First-principles data

We ran r2SCAN (on a learned potential's structures, which DFT didn't relax again where its forces were small, with any size correction from that potential's own relaxations) on Na2S [P-62m] (ion: Na, by: vacancy, directions: 1) and found that its Na vacancy migration barrier is 0.13 eV.